Computed values

formula  symmetry  theory  remark  result
MgTa2(P2O7)3  #14  HSE  -  calculated smallest valence-to-conduction band separation at the same k-point 5.36 eV; calculated energy gap including spin-orbit interaction 5.22 eV; calculated smallest same-k valence-to-conduction gap with SOC 5.27 eV
Ce3CCl5  #15  HSE  -  calculated smallest valence-to-conduction band separation at the same k-point 3.29 eV
YTa6Cl18  #148  HSE  -  calculated smallest valence-to-conduction band separation at the same k-point 1.84 eV; calculated energy gap including spin-orbit interaction 0.62 eV
KErP4O12  #4  HSE  4f levels left out  calculated smallest valence-to-conduction band separation at the same k-point 7.46 eV